- In$_2$GeS (I$\bar{4}$2d): HSE06+D3 volume 26.7 Å³ per atom
- Sr$_4$Bi$_3$ (I$\bar{4}$3d), (100) face: r²SCAN work function 2.80 eV